LAK on r²SCAN geometries run on amorphous InGaZnO4 generated with a cooling rate of 3 K/ps, Zn atom (bonded to 3 O; to 4 O without the defect; 3.22 Å from the defect) at interstitial H (charge -1; as a hydroxyl; nearest metals Ga at 2.4 Å, Ga at 2.5 Å, Zn at 2.5 Å, Ga at 2.8 Å and In at 2.8 Å) (remark: such values missed their lab check; a learned potential made the glass; the structure isn't a minimum in HSE06; metals trap two of the electrons, and in HSE06 such forms are almost never as stable as charge +1; includes a lasting rearrangement of the glass) finished: ⁶⁷Zn quadrupole coupling C_Q (eQV_zz/h) = 18.3 MHz